Calculated properties

r2SCAN + T-matrix and Boltzmann transport gives a substitutional Rh impurity at the Si site (Rh(Si)) in 4H-SiC (4H, hex. Si site, net charge +1, 1E+20 defects/cc, excl. free-carrier scattering) (remark: this method missed its lab check on dopants that give free carriers; the defect's scattering is probably a little low) an average defect scattering rate of 2 THz phonons from the force-constant difference alone of 0.063 ns⁻¹, an average defect scattering rate of 3 THz phonons from the force-constant difference alone of 0.35 ns⁻¹, an average defect scattering rate of 4 THz phonons from the force-constant difference alone of 1.3 ns⁻¹, an average defect scattering rate of 6 THz phonons from the force-constant difference alone of 14 ns⁻¹, an average defect scattering rate of 8 THz phonons from the force-constant difference alone of 120 ns⁻¹ and an average defect scattering rate of 12 THz phonons from the force-constant difference alone of 59 ns⁻¹.
r2SCAN + T-matrix and Boltzmann transport gives a substitutional P impurity at the Al site (P(Al)) in alpha-Al2O3 (neutral defects at 1e20 cm⁻³) (remark: this method missed its lab check) an average defect scattering rate of 2 THz phonons from the force-constant difference alone of 0.55 ns⁻¹, an average defect scattering rate of 3 THz phonons from the force-constant difference alone of 3.2 ns⁻¹, an average defect scattering rate of 4 THz phonons from the force-constant difference alone of 13 ns⁻¹, an average defect scattering rate of 6 THz phonons from the force-constant difference alone of 160 ns⁻¹, an average defect scattering rate of 8 THz phonons from the force-constant difference alone of 160 ns⁻¹ and an average defect scattering rate of 12 THz phonons from the force-constant difference alone of 140 ns⁻¹.
HSE06 (partly with r2SCAN force constants) + T-matrix and Boltzmann transport predicts that a substitutional Cu impurity at the In site (Cu(In)) in bixbyite In2O3 (In site with S6 symmetry, charge state +2, free-carrier scattering neglected, defect concentration 1 × 10²⁰ cm⁻³) (remark: the same calculation in r2SCAN missed its lab check on dopants that give free carriers; the defect's scattering is probably a little low) has an average defect scattering rate of 0.5 THz phonons from the force-constant difference alone of 0.041 ns⁻¹, an average defect scattering rate of 1 THz phonons from the force-constant difference alone of 0.53 ns⁻¹, an average defect scattering rate of 1.5 THz phonons from the force-constant difference alone of 2.2 ns⁻¹, an average defect scattering rate of 2 THz phonons from the force-constant difference alone of 5.9 ns⁻¹, an average defect scattering rate of 3 THz phonons from the force-constant difference alone of 34 ns⁻¹ and an average defect scattering rate of 4 THz phonons from the force-constant difference alone of 65 ns⁻¹.
PBEsol (partly with r2SCAN force constants) + T-matrix and Boltzmann transport gives the Al interstitial (Al(i)) in GaAs (1E20 defects/cc, defect charge +1, free-carrier scattering off) (remark: the same calculation in r2SCAN missed its lab check on dopants that give free carriers; the defect's scattering is probably a little low) an average defect scattering rate of 0.5 THz phonons from the force-constant difference alone of 0.048 ns⁻¹, an average defect scattering rate of 1 THz phonons from the force-constant difference alone of 1.2 ns⁻¹, an average defect scattering rate of 1.5 THz phonons from the force-constant difference alone of 42 ns⁻¹, an average defect scattering rate of 2 THz phonons from the force-constant difference alone of 65 ns⁻¹, an average defect scattering rate of 3 THz phonons from the force-constant difference alone of 68 ns⁻¹ and an average defect scattering rate of 4 THz phonons from the force-constant difference alone of 66 ns⁻¹.
PBEsol (partly with r2SCAN force constants) + T-matrix and Boltzmann transport gives a substitutional Ni impurity at the Ga site (Ni(Ga)) in β-Ga2O3 (C2/m, No. 12) (octahedral Ga site, charge -1, 2 unpaired electrons, no free-carrier scattering, 1e20 defects/cm³) (remark: the same calculation in r2SCAN missed its lab check on dopants that give free carriers; the defect's scattering is probably a little low; leaves out scattering by the defect's spin or reorientation; the longest shear waves are probably too slow) an average defect scattering rate of 1 THz phonons from the force-constant difference alone of 0.063 ns⁻¹.
r2SCAN + T-matrix and Boltzmann transport gives the Fe interstitial (Fe(i)) in β-Si3N4 (q = +1, S = 3/2, without phonon–carrier scattering, n_def = 1×10²⁰ cm⁻³) (remark: this method missed its lab check on dopants that give free carriers; the defect's scattering is probably a little low; leaves out scattering by the defect's spin or reorientation; this method makes the pure crystal's conductivity far too high) an average defect scattering rate of 2 THz phonons from the force-constant difference alone of 0.18 ns⁻¹, an average defect scattering rate of 3 THz phonons from the force-constant difference alone of 2.5 ns⁻¹, an average defect scattering rate of 4 THz phonons from the force-constant difference alone of 2.1 ns⁻¹, an average defect scattering rate of 6 THz phonons from the force-constant difference alone of 6.9 ns⁻¹, an average defect scattering rate of 8 THz phonons from the force-constant difference alone of 16 ns⁻¹ and an average defect scattering rate of 12 THz phonons from the force-constant difference alone of 30 ns⁻¹.
r2SCAN + T-matrix and Boltzmann transport gives a substitutional S impurity at the Ge site (S(Ge)) in zinc-blende GeSi (F-43m, No. 216) (ordered approximant, q = +1 defect with 1 unpaired e⁻, 1E20 defects/cc, free-carrier scattering not included) (remark: this method missed its lab check on dopants that give free carriers; leaves out scattering by the defect's spin or reorientation; rough, as its electronic state depends on the k-points; the real, disordered material conducts heat much less well; its structure depends on the supercell's size) an average defect scattering rate of 0.5 THz phonons from the force-constant difference alone of 0.030 ns⁻¹, an average defect scattering rate of 1 THz phonons from the force-constant difference alone of 0.59 ns⁻¹, an average defect scattering rate of 1.5 THz phonons from the force-constant difference alone of 4.6 ns⁻¹, an average defect scattering rate of 2 THz phonons from the force-constant difference alone of 37 ns⁻¹, an average defect scattering rate of 3 THz phonons from the force-constant difference alone of 63 ns⁻¹ and an average defect scattering rate of 4 THz phonons from the force-constant difference alone of 60 ns⁻¹.
HSE06 (partly with r2SCAN force constants) + T-matrix and Boltzmann transport predicts that the Ni interstitial (Ni(i)) in cubic BN (neutral defects at 1e20 cm⁻³) (remark: the same calculation in r2SCAN missed its lab check) has an average defect scattering rate of 3 THz phonons from the force-constant difference alone of 10 ns⁻¹, an average defect scattering rate of 4 THz phonons from the force-constant difference alone of 79 ns⁻¹, an average defect scattering rate of 6 THz phonons from the force-constant difference alone of 330 ns⁻¹, an average defect scattering rate of 8 THz phonons from the force-constant difference alone of 290 ns⁻¹, an average defect scattering rate of 12 THz phonons from the force-constant difference alone of 150 ns⁻¹ and an average defect scattering rate of 16 THz phonons from the force-constant difference alone of 160 ns⁻¹.